* double perovskite Ca2CoO6W, FM: HSE06 hybrid DFT net moment 0.30 μB/atom
* MnPtNiSn [F-43m, No. 216], P = 4 GPa: WC net moment 1.00 μB/atom
* Sn<sub>2</sub>V<sub>2</sub>STe<sub>7</sub> [P3m1, No. 156]: rev-vdW-DF2 net moment 0.12 μB/atom
* MnFeGe [Pmmn, No. 59]: DFT-LDA net moment 1.48 μB/atom
* α-Sr<sub>2</sub>CrO<sub>4</sub> [I4/mmm, No. 139], uud spin arrangement: BLYP net moment 0.06 μB/atom
* MnGeSe<sub>4</sub> [P2/m, No. 10], opposite spins on successive (010) layers: r²SCAN+rVV10 net moment 0.00 μB/atom
* IrPtNiGa [P4/nmm]: r2SCAN meta-GGA net moment 0.38 μB/atom
* RaCrS<sub>2</sub> [P4/nmm, No. 129], opposite spins on successive (110) layers: v2-sregTM net moment 0.00 μB/atom